First-principles data

AgCu2GaS4 (Pmn21), -3% uniaxial strain along [001]
functional: PBEsol+DMFT
largest lasting moment of a d shell in the paramagnet: 0.031 μB
largest instantaneous moment of a d shell: 0.467 μB
mass enhancement of the quasiparticles: 1.016